Calculated properties

Ba2Zn2SiSn (space group P-6m2), (11-20) surface, 6.7 Å film | HISS | IP: 3.47 eV
MnCu2GeS4 (space group I-42m), substitutional Cd on the Cu site, 1 in 8 | r2SCAN+rVV10 (remark: doubtful: it includes the strain energy of another functional's geometry) | substitution energy: 0.53 eV